DFT results

| compound | space group | functional | remark | result |
|---|---|---|---|---|
| rhombohedral Ir3 P4 Rh1 S4 | R3 | DFT (r2SCAN) | - | mh* (harmonic average over directions) 0.535 mₑ; maximum phonon frequency at Γ (simulation cell) 471.9 1/cm; enthalpy of mixing ΔH_mix from the P213 end members IrPS and RhPS -0.421 meV/atom |
| orthorhombic I1 Se1 Y1 | Pmmn | r2SCAN+D3(BJ) | doubtful | mh* (harmonic average over directions) 0.861 mₑ |
| monoclinic Br6 Cs2 Fr1 K3 | C2/m | DFT (r2SCAN) | - | mh* (harmonic average over directions) 1.563 mₑ; maximum phonon frequency at Γ (simulation cell) 118.4 1/cm; enthalpy of mixing ΔH_mix from the R-3m end members FrKBr2 and CsKBr2 0.457 meV/atom |
| LiCaP | P63/mmc | PBEsol+D3 | - | mh* (harmonic average over directions) 0.236 mₑ; G_Hill 47.42 GPa; VRH-averaged elastic modulus E 110.2 GPa; elastic constant C11 132.1 GPa; elastic constant C12 26.63 GPa |